| Compound | Symmetry | System | Functional | Remark | Result |
|---|---|---|---|---|---|
| H2S on p(2×2)-O/Ru(0001), 0.25 ML O in hcp hollows | - | molecular adsorbate, areal density 0.99 nm⁻² | vdW-DF2 | not checked against measurements | adsorption energy (negative if bound) -0.88 eV |
| neutral Al atom interacting with a neutral Si atom in vacuum | - | lowest-energy electronic solution found, vs. two non-interacting atoms | scalar-relativistic CCSD(T) | not checked against measurements | interaction energy (0.4 Å apart) 883.9 eV; interaction energy (0.45 Å apart) 683.5 eV; interaction energy (0.5 Å apart) 530.3 eV; interaction energy (0.6 Å apart) 299.3 eV; interaction energy (0.7 Å apart) 176.5 eV; interaction energy (0.8 Å apart) 110.1 eV |
| elementary step CH2NH* → CH2N* + H* on β-Mo2N(001) (Mo/N termination) | - | - | RPBE//rev-vdW-DF2 | not checked against measurements | reaction energy (each species adsorbed separately) -0.03 eV |
| a-InGaZnO (In:Ga:Zn = 2:1:1) | - | Zn atom (bonded to 3 O at 1.84 to 1.96 Å), quenched sample no. 6, free of defects | DFT-r2SCAN | such values missed their lab check; a learned potential made the glass | quadrupole coupling C_Q of ⁶⁷Zn 53.2 MHz; field-gradient asymmetry η 0.47 |
| clean monoclinic HfO2(-111) slab | - | Hf atom (in Cl2Hf; bonded to 2 Cl, and to 3 O of the surface) of the adsorbed product of the step HfCl3* → HfCl2* + Cl* (earlier: HfCl4 dissociates at its bond to Cl), areal coverage of 0.76 per square nanometer | HSE06 ΔSCF on r2SCAN+rVV10 geometries | its lab check passed, but had no case like this; its calibration, in a metal, may not carry over; the product may have lower forms; less sure for a transition metal in a compound | core-level Hf 4f7/2 binding energy (from the vacuum level of the adsorbate-free surface, calibrated to one measured line) 21.67 eV |
| neutral Rb atom interacting with a neutral In atom in vacuum | - | lowest-energy electronic solution found, vs. two non-interacting atoms | scalar-relativistic MP2 | not checked against measurements | interaction energy (0.9 Å apart) 343.6 eV; interaction energy (1 Å apart) 217.9 eV; interaction energy (1.1 Å apart) 143.1 eV; interaction energy (1.2 Å apart) 96.62 eV; interaction energy (1.3 Å apart) 66.52 eV; interaction energy (1.4 Å apart) 46.37 eV |
| YPdGe | Imm2, #44 | r²SCAN geometry, a < c < b setting | DFT-HSE06 | - | mean Fermi velocity 5.67 ×10⁵ m/s |
| zinc-blende InSb | - | ruthenium atom occupying an indium lattice site, at the chemical-potential limit giving the lowest formation energy, Δμ(Ru) = -0.41 eV, Δμ(In) = -0.17 eV (elemental references) | r2SCAN+rVV10 with HSE06 band edges | an unsure finite-size correction; not checked against measurements | formation energy with Fermi level at valence band top (charge +1) 2.20 eV; formation energy with Fermi level at valence band top (charge 0) 2.53 eV; formation energy with Fermi level at valence band top (charge -1) 3.20 eV; formation energy with Fermi level at valence band top (charge -2) 4.24 eV; formation energy with Fermi level in mid gap 2.38 eV |
| clean AlN(10-10) | - | gain peak (mostly the N-H stretch of NH bonded to three Al) in the infrared difference spectrum (after less before, reacting groups only, field normal to the surface, 20 cm-1 line width) of the step N2H4(g) → N2H3* + H* (at two bonded surface atoms (bare Al and bare N)), 1.2 nm² surface cell | r2SCAN+rVV10 | the product may have lower forms | harmonic wavenumber 3412 cm-1 |
| gas-phase dissociative ionization e⁻ + HiPr-fmd → (CH3)2CHNHCHNC(CH3)2⁺ + H + 2 e⁻ | - | parent molecule: N,N'-diisopropylformamidine | r2SCAN-D4//ωB97X-D3(BJ) | - | thermochemical threshold energy at 0 K 8.67 eV |
| wurtzite ZnO | P63mc, #186 | nickel atom occupying a zinc lattice site, 1 × 10^20 defects per cm^3, each with charge +1 and 3 unpaired electrons, no phonon scattering by free carriers | r2SCAN + T-matrix and Boltzmann transport | this method missed its lab check on dopants that give free carriers; the defect's scattering is probably a little low; leaves out scattering by the defect's spin or reorientation; the longest shear waves are probably too slow | mean phonon-defect scattering rate from the force-constant change alone (0.5 THz) 0.0077 ns⁻¹; mean phonon-defect scattering rate from the force-constant change alone (1 THz) 0.10 ns⁻¹ |
| aluminum-doped tetragonal ZrO2 (space group P42/nmc) with Al on 18.8% of its cation sites and compensating vacancies on 4.69% of its O sites | - | fully relaxed, single Zr26Al6O61 SQS | r2SCAN+rVV10 | the tetragonal cell is distorted, and is tetragonal only on average | mean Born effective charge of Al 3.26 e; mean Born effective charge of Zr 5.18 e; mean Born effective charge of O -2.53 e |
| ZnInGaO4 | R3m, #160 | silicon atom occupying a gallium lattice site, ordered approximant, 1e20 defects/cc, each with charge +1, excl. free-carrier scattering, directional avg. | PBEsol (partly with r2SCAN force constants) + T-matrix and Boltzmann transport | the same calculation in r2SCAN missed its lab check on dopants that give free carriers; the real, disordered material conducts heat much less well | lattice thermal conductivity at 300 K (with only the defect's mass change) 22.8 W/(m K) |
| SiMeCl3 adsorbed on bare CoSi2(111), ending in a Si-Co-Si trilayer | - | molecular adsorbate, areal density 0.91 nm⁻² | rev-vdW-DF2 | not checked against measurements; at best metastable, as a reacted form is lower in r2SCAN+rVV10 | adsorption energy (negative if bound) -0.40 eV |
| MoBr adsorbed on the Si-terminated (112) surface of tetragonal MoSi2 precovered with Si at 7.3 nm⁻² | - | supercell area of 1.24 nm² | rev-vdW-DF2 | this method missed its lab check on clean surfaces; the search may have missed a lower arrangement of the layer | formation energy (against Mo(s), HBr(g) and H2(g)) -1.54 eV; change in adsorption energy from the clean surface (positive if weaker) 0.01 eV |
| clean TiN (100) facet | - | reaction Hhfac → hfac* + H* (by O-H scission, with the H going to the surface's N; Hhfac = hexafluoroacetylacetone (enol)), surface cell area 1.16 nm² | RPBE//r2SCAN+rVV10 | not checked against measurements | reaction energy (from the separated reactants to the adsorbed products) 0.03 eV |